Task: estimate the r2SCAN meta-GGA result for P<sub>i</sub><sup>0</sup> in GaAlP<sub>2</sub> in P-4m2 (32-atom cell).
Answer: maximum site-projected spin moment 0.132 μ_B